HSE06 ΔSCF on r2SCAN+rVV10 geometries run on bare β-Ga2O3 (010) surface, surface Ga atom (bonded to H and 3 O; 0.1 Å above the adsorbate-free surface's top heavy atom) beside reacted H2 (split into H (on Ga) and H (on O)), 0.73 nm⁻² coverage (remark: its lab check passed, but had no case like this; the surface is metastable, as it has a lower form; its calibration, in a metal, may not carry over; other products may be lower) finished: Ga 2p3/2 core-level binding energy (CLBE, from the surface's pre-adsorption vacuum level, aligned to one measured peak) = 1122.36 eV
PBEsol ΔSCF on r2SCAN+rVV10 geometries run on amorphous InGaZnO4 surface with OH at an areal density of 6.9 nm⁻², surface Ga atom (bonded to 4 O, and to N of the adsorbate; 1.0 Å below the adsorbate-free surface's top heavy atom; one of 2 alike) beside intact adsorbed In(NMe2)3, 0.86 nm⁻² coverage (remark: its lab check passed, but had no case like this; one small patch, and a learned potential made the glass; the surface is metastable, as it has a lower form; its calibration, in a metal, may not carry over) finished: Ga 2p3/2 core-level binding energy (CLBE, from the surface's pre-adsorption vacuum level, aligned to one measured peak) = 1121.75 eV